The reaction N-H* + SiCl4 → N-SiCl3* + HCl (first ligand exchange) on α-cristobalite SiO2(101) with 4.9 NH2 per nm² (1.63 nm² cell) was studied in RPBE//r²SCAN+rVV10 (remark: not checked against measurements; the surface is metastable, as it has a lower form), where its binding energy of the reactant to the surface (negative if bound) equals 0.67 eV, its overall reaction energy ΔE (isolated reactants → isolated products) equals 0.37 eV, its energy of reaction ΔE_r at the most favourable site studied (reactants and products both separated) equals 0.40 eV, its reaction energy ΔE_r before product desorption, referenced to the separated reactants equals 0.68 eV and its volatile by-product desorption energy equals -0.32 eV.
The reaction SiHCl3(g) → SiHCl2* + Cl* (dissociative adsorption; the two halves go to the two atoms of one dimer) at whichever two nearby dimer atoms give the lowest path (bare Ge and bare Ge) on clean 2×1-reconstructed Si(001) with two top layers of Ge (2.36 nm² cell) was studied in RPBE//r²SCAN+rVV10 (remark: not checked against measurements), where its E_ads of the unreacted molecule (negative = bound) equals 0.18 eV and its reaction energy with the separated reactants as the zero of energy, to the product equals -0.59 eV.
Within ωB97M-V//r²SCAN+rVV10 with a CCSD(T) cluster correction, the reaction N-H* + AlMe3 → N-AlMe2* + CH4 (first ligand exchange) on β-Si3N4(0001) with 6.0 surface NH2 and 6.0 surface NH species per square nanometre (1.50 nm² cell) (remark: not checked against measurements) is found to have an E_ads of the unreacted molecule (negative = bound) of -1.50 eV, a reaction energy ΔE, separated reactants → separated products of -1.39 eV, an energy of the adsorbed products relative to the separated reactants, before desorption of -1.55 eV and an energy of desorption of the gaseous product of 0.16 eV.
The reaction Si3H8(g) + H* → Si2H5* + SiH4(g) (exchange with a surface group; the molecule's Si atom gives one of its own H atoms to the leaving group, and takes the surface's) at a surface Si atom on H-terminated Si(111) (1.15 nm² cell) was studied in r²SCAN+rVV10 (remark: not checked against measurements), where its binding energy of the reactant to the surface (negative if bound) equals -0.28 eV, its overall reaction energy ΔE (isolated reactants → isolated products) equals -0.36 eV, its reaction energy ΔE_r before product desorption, referenced to the separated reactants equals -0.53 eV and its volatile by-product desorption energy equals 0.17 eV.
Within ωB97M-V//r²SCAN+rVV10, the ligand transfer O* + SOCl2 → O-SOCl* + Cl*, which hands Cl to a top Ti atom (originally bonded to 5 O) on pristine (101) facet of anatase TiO2 (1.55 nm² cell) (remark: not checked against measurements) is found to have an adsorption energy E_ads prior to reaction, with negative values for exothermic adsorption of -0.89 eV, a reaction energy with the separated reactants as the zero of energy of -1.38 eV and an energy of reaction at the most stable site found, referenced to the separated reactants of -2.07 eV.
Within ωB97M-V//r²SCAN+rVV10, the ligand transfer F* + AlCl2(CH3) → Cl* + AlFCl(CH3), which hands Cl to a top Ga atom (originally bonded to 3 F and 2 O) on fluorinated β-Ga2O3(010) with 11.6×10¹⁴ F/cm² (1.37 nm² cell) (remark: not checked against measurements; the surface is metastable, as it has a lower form) is found to have an adsorption energy E_ads prior to reaction, with negative values for exothermic adsorption of -2.55 eV, an overall reaction energy, separated reactants to separated products of -0.63 eV, a ΔE from separated reactants to adsorbed products, prior to desorption of -2.54 eV and a ΔE_des of the gaseous product of 1.92 eV.
Within ωB97M-V//r²SCAN+rVV10, the ligand transfer F* + Si(CH3)4 → CH3* + SiF(CH3)3, which hands CH3 to a top Hf atom (originally bonded to 5 F and 3 O) on F-terminated m-HfO2(-111) (18.3 F nm⁻²) (1.31 nm² cell) (remark: not checked against measurements; the starting site has a lower form; the surface is metastable, as it has a lower form) is found to have an adsorption energy E_ads prior to reaction, with negative values for exothermic adsorption of -0.44 eV and a reaction energy ΔE = E(separated products) − E(separated reactants), lowest-energy surface structure found of 0.66 eV.
The etch step HCl(g) → Cl (on 1 Zr) + H (on 1 O) (HCl splitting its H-Cl bond, starting over Zr and O) on fluorinated monoclinic ZrO2(-111), with 18.0 F per nm² (1.33 nm² cell) was studied in rev-vdW-DF2//r²SCAN+rVV10 (remark: not checked against measurements; the surface is metastable, as it has a lower form), where its adsorption energy ΔE_ads of the unreacted species (more negative = more strongly bound) equals -0.30 eV and its product energy minus the sum of the isolated reactant energies equals 0.66 eV.
Within ωB97M-V//r²SCAN+rVV10, the reaction CH3(g) + H* → CH4(g) (abstraction by a radical) at a surface Si atom on H-covered (11-20) surface of 4H-SiC (1.07 nm² cell) (remark: not checked against measurements) is found to have an E_ads of the unreacted molecule (negative = bound) of -0.16 eV, a reaction energy ΔE, separated reactants → separated products of -0.71 eV, an energy of the adsorbed products relative to the separated reactants, before desorption of -0.86 eV and an energy of desorption of the gaseous product of 0.16 eV.
The reaction O-H* + TiCl4 → O-TiCl3* + HCl (first ligand exchange) on amorphous Ta2O5 with 4.7 OH per nm² (1.27 nm² cell) was studied in r²SCAN+rVV10 (remark: not checked against measurements; one patch of a glass that a learned potential made), where its E_ads of the unreacted molecule (negative = bound) equals -1.23 eV, its reaction energy ΔE, separated reactants → separated products equals -0.62 eV, its energy of reaction from isolated reactants to isolated products, at the best site identified equals -0.94 eV, its energy of the adsorbed products relative to the separated reactants, before desorption equals -1.10 eV and its energy of desorption of the gaseous product equals 0.47 eV.
Within RPBE//r²SCAN+rVV10, the reaction O-H* + ZrCp(NMe2)3 → O-Zr(C5H5)(NMe2)2* + HNMe2 (first ligand exchange) on hydroxylated hexagonal La2O3(0001) surface with 10.0 OH/nm² (1.20 nm² cell) (remark: not checked against measurements) is found to have an E_ads of the unreacted molecule (negative = bound) of 1.06 eV, a reaction energy ΔE, separated reactants → separated products of -0.10 eV, an energy of reaction from isolated reactants to isolated products, at the best site identified of -0.11 eV, an energy of the adsorbed products relative to the separated reactants, before desorption of 0.43 eV and an energy of desorption of the gaseous product of -0.53 eV.
The reaction AlMe3 → AlMe2* + Me* (dissociative adsorption) on clean Mo(110) (1.12 nm² cell) was studied in r²SCAN+rVV10 (remark: not checked against measurements), where its E_ads of the unreacted molecule (negative = bound) equals -2.16 eV and its reaction energy with the separated reactants as the zero of energy, to the product equals -2.70 eV.
Within rev-vdW-DF2//r²SCAN+rVV10, the reaction Si2H6(g) → SiH3* + SiH3* (dissociative adsorption; SiH3 goes to the Si atom and SiH3 to the Ga atom) at the two atoms of one dimer (bare Si and bare Ga) on 2×1-reconstructed Si(001), otherwise H-terminated (2.36 nm² cell) (remark: not checked against measurements) is found to have an E_ads of the unreacted molecule (negative = bound) of -0.41 eV and a reaction energy with the separated reactants as the zero of energy, to the product of -1.34 eV.
The reaction SnH4(g) → SnH3* + H* (dissociative adsorption) at the two atoms of one dimer (bare Ge and bare Ge) on 2×1-reconstructed Ge(001), otherwise H-terminated (2.56 nm² cell) was studied in RPBE//r²SCAN+rVV10 (remark: not checked against measurements), where its E_ads of the unreacted molecule (negative = bound) equals 0.16 eV and its reaction energy with the separated reactants as the zero of energy, to the product equals -1.28 eV.
Within RPBE//r²SCAN+rVV10, the reaction PH3(g) → PH2* + H* (dissociative adsorption; PH2 goes to the Ga rest atom and H to the Ga adatom) at an adatom and the nearest rest atom (bare Ga and bare Ga) on Ga-adatom-stabilized clean GaN(0001)-(2×2) surface (1.05 nm² cell) (remark: not checked against measurements) is found to have an E_ads of the unreacted molecule (negative = bound) of -0.45 eV and a reaction energy with the separated reactants as the zero of energy, to the product of -0.81 eV.
Within r²SCAN+rVV10, the reaction AlMe2(OiPr) → AlMe(OiPr)* + Me* (dissociative adsorption) on bare Ir(111) (1.02 nm² cell) (remark: not checked against measurements) is found to have an E_ads of the unreacted molecule (negative = bound) of -2.91 eV, a reaction energy with the separated reactants as the zero of energy, to the product of -2.88 eV and a reaction energy for the lowest-energy site found, from separated reactants to product of -3.09 eV.